Simulation summary

## Au adatom on clean wz-ZnO(10-10), single-adatom limit
r2SCAN+rVV10 results
remark: this method missed its lab check on metal adatoms
Ead, free-atom reference (negative for exothermic adsorption): -1.765 eV

## initially clean NbN(100) with 7.7 nm⁻² of N replaced, each by 3 F, removal of one surface atom as NF3(g), 0.78 nm² surface cell
r2SCAN+rVV10 results
remark: not checked against measurements; a rebuilt layer, which a real surface needn't reach; an upper bound; r2SCAN+rVV10's magnetism here may be an artefact; the slab may be too thin
ΔE_removal at the most favorable site found, with any ligands drawn from the surface: 14.78 eV

## transition state for aqueous cleavage of the Sn-O bond in the Sn(OH)3-OSn(OH)3 cluster model of SnO2 by OH⁻, 3 further explicit waters, etchant at 1 mol/L, hydrolysis; at this point: Sn-O breaks
B3LYP-D4/C-PCM results
imaginary frequency magnitude: 44 cm^-1

## a-In-Zn-O (cation ratio In:Zn = 1:2), metal with a share of the trapped electrons at an O vacancy (charge 0)
HSE06 on r2SCAN geometries results
remark: such values missed their lab check, which had only other elements; a learned potential made the glass; some sites may ionize in a larger cell; some sites aren't minima in HSE06; some sites include a lasting rearrangement of the glass
5-site mean of the magnitude of C_Q = eQV_zz/h for In-115 bound to 5 O: 157 MHz

## aqueous oxidation of the Si-Si bond of SiH(OSiH3)2-SiH3 (a cluster model of silicon's native oxide) by H2SO5, 3 additional explicit water molecules, 1 M preassociated etchant, single-step oxidation
ωB97M-V/C-PCM//B3LYP-D4 results
remark: this method missed its lab check; the change with temperature is unreliable
lg(k/s⁻¹) per bond from Eyring theory at 80 °C and c(preassociated etchant) = 1 mol/L: -3.9
lg(k/s⁻¹) per bond from Eyring theory at 130 °C and c(preassociated etchant) = 1 mol/L: -3.0

## second intermediate in the aqueous cleavage of the Ge-O bond of Ge(GeH3)2(OH)-OGeH3 (a cluster model of germanium's native oxide) by H3PO4, 3 further explicit waters, etchant at 1 mol/L, associative path; at this point: adduct
B3LYP-D4/C-PCM results
germanium–oxygen separation along the bond to the leaving group: 2.010 Å

## Nb substituting for Zr in amorphous Ru50Zr50, site average
PBEsol on r2SCAN geometries results
remark: not checked against measurements; a learned potential made the glass; only 1 site gave a value; sites were chosen for an easy hop of the host's atom
E_bind to an adjacent Zr vacancy (> 0 for attraction): -0.11 eV
migration barrier into a neighboring Zr vacancy: 0.51 eV

## wurtzite Al0.67Sc0.33N(0001) capacitor with short-circuited Pt(111) electrodes, 8 cation planes thick, ordered alloy with zigzag chains of the rarer cation, fcc Pt strained to fit the film, abrupt single-domain model, with Sc in place of all the outermost cations at its top interface, polarized toward the top interface
PBEsol with a finer k-mesh on r2SCAN+rVV10 geometries results
remark: the same calculation in HSE06 missed its lab check; a band edge may be pinned at the Fermi level
electron SBH at the interface on the tail side of the polarization vector: 1.62 eV
n-type Schottky barrier with polarisation pointing towards the interface: 2.63 eV
p-type Schottky barrier with polarisation pointing away from the interface: 1.30 eV
hole Schottky barrier height with polarization pointing toward the interface: 0.29 eV